Simulation summary

Q: What does r2SCAN on HSE06 geometries give for an iron dopant on a zirconium site in m-O₂Zr (charge 0, spin 2, about C1 symmetry, nucleus: O with 1 Fe at 1.82 Å and 2 Zr at 2.15 to 2.20 Å, 1.82 Å from the atom with the most spin) (remark: the ground state is unsure; in a test radical the isotropic part was over 25% off the all-electron value)?
A: The ¹⁷O Fermi contact term is -7.53 MHz and the ¹⁷O axial hyperfine parameter b with A∥ = a + 2b is 3.79 MHz.

Task: estimate the HSE result for a pair made of a carbon dopant on an oxygen site and a carbon dopant on an oxygen site in monoclinic Ga₂O₃ (charge -1, spin 1/2, on the O site with 3 Ga at a mean 1.87 Å and the O site with 3 Ga at a mean 1.87 Å, about C2h symmetry, nucleus: O with 3 Ga at 1.83 to 1.96 Å, 3.18 Å from the atom with the most spin, mean of 4 alike).
Answer: ¹⁷O Fermi contact term -0.68 MHz, ¹⁷O axial hyperfine parameter b with A∥ = a + 2b -0.95 MHz, ¹⁷O quadrupole coupling constant 5.03 MHz, nuclear quadrupole coupling asymmetry η 0.45, ∫(ρ↑ − ρ↓) dV over the atom's Voronoi cell 0.005 electrons and site-projected net spin of p character (PAW sphere) 0.004 electrons

Q: What does PBEsol on HSE06 geometries give for a pair made of a magnesium dopant on a silicon site and an oxygen dopant on a nitrogen site in beta-N₄Si₃ (charge +1, spin 1, on the N site with 3 Si at a mean 1.74 Å, about C1 symmetry, nucleus: O with 2 Si at 1.68 to 1.71 Å and 1 Mg at 1.94 Å, part of the defect, 3.24 Å from the atom with the most spin)?
A: The ¹⁷O Fermi contact term is 0.39 MHz, the ¹⁷O axial hyperfine parameter b with A∥ = a + 2b is -0.13 MHz, the ¹⁷O quadrupole coupling constant is -5.06 MHz and the ∫(ρ↑ − ρ↓) dV over the atom's Voronoi cell is 0.002 electrons.

Task: estimate the HSE result for a pair made of a fluorine dopant on an oxygen site and a germanium vacancy in tetragonal GeO₂ (charge -2, spin 1/2, about Cs symmetry, nucleus: O with 3 Ge at 1.87 to 1.92 Å, 2.65 Å from the atom with the most spin, mean of 2 alike).
Answer: ¹⁷O Fermi contact term -3.95 MHz, ¹⁷O axial hyperfine parameter b with A∥ = a + 2b -3.66 MHz, ¹⁷O quadrupole coupling constant 7.64 MHz, nuclear quadrupole coupling asymmetry η 0.14, ∫(ρ↑ − ρ↓) dV over the atom's Voronoi cell 0.017 electrons and s contribution to the site's PAW-sphere spin magnetisation 0.001 electrons

Task: estimate the HSE result for a pair made of an aluminum dopant on a silicon site and a carbon dopant on a silicon site in α-quartz O₂Si (P3₂21) (charge +1, spin 1, about C1 symmetry, nucleus: O with 1 Si at 1.68 Å and 1 Al at 1.81 Å, 4.07 Å from the atom with the most spin).
Answer: ¹⁷O Fermi contact term -22.1 MHz, ¹⁷O axial hyperfine parameter b with A∥ = a + 2b -54.8 MHz, ¹⁷O quadrupole coupling constant -11.5 MHz, nuclear quadrupole coupling asymmetry η 0.68, ∫(ρ↑ − ρ↓) dV over the atom's Voronoi cell 0.711 electrons and s contribution to the site's PAW-sphere spin magnetisation 0.011 electrons

Task: estimate the HSE result for a pair made of antisite gallium on the zinc sublattice and an indium vacancy in monoclinic GaInO₄Zn (P2/m) (Ga and Zn ordered in rows, charge -1, spin 1/2, on the In site with 6 O at a mean 2.19 Å, about Cs symmetry, nucleus: O with 1 Zn at 2.02 Å and 2 In at 2.22 to 2.23 Å, with the most spin).
Answer: ¹⁷O Fermi contact term -50.6 MHz, ¹⁷O axial hyperfine parameter b with A∥ = a + 2b -133 MHz, ¹⁷O quadrupole coupling constant -14.6 MHz, nuclear quadrupole coupling asymmetry η 0.02, ∫(ρ↑ − ρ↓) dV over the atom's Voronoi cell 0.927 electrons and s contribution to the site's PAW-sphere spin magnetisation 0.013 electrons

Task: estimate the HSE result for La on Hf's site next to interstitial H in monoclinic HfO2 (P21/c) (charge +1, spin 1/2, about C1 symmetry, nucleus: O with 1 O at 2.09 Å and 4 Hf at 2.20 to 2.47 Å, 2.09 Å from the atom with the most spin).
Answer: ¹⁷O Fermi contact term -75.7 MHz, ¹⁷O axial hyperfine parameter b with A∥ = a + 2b -74.0 MHz, ¹⁷O quadrupole coupling constant -7.18 MHz, nuclear quadrupole coupling asymmetry η 0.05, ∫(ρ↑ − ρ↓) dV over the atom's Voronoi cell 0.454 electrons and s contribution to the site's PAW-sphere spin magnetisation 0.012 electrons

Q: What does HSE give for an oxygen divacancy in corundum (Al₂O₃) (charge -1, spin 1/2, about Ci symmetry, nucleus: O with 4 Al at 1.85 to 2.01 Å, 3.2 Å from the atom with the most spin, mean of 2 alike)?
A: The ¹⁷O Fermi contact term is -30.7 MHz, the ¹⁷O axial hyperfine parameter b with A∥ = a + 2b is -3.29 MHz, the ¹⁷O quadrupole coupling constant is 2.46 MHz, the nuclear quadrupole coupling asymmetry η is 0.53, the ∫(ρ↑ − ρ↓) dV over the atom's Voronoi cell is 0.028 electrons and the s contribution to the site's PAW-sphere spin magnetisation is 0.003 electrons.